r2SCAN+rVV10 run on HfTe3 (#11) finished: energy of formation = -0.7 eV/atom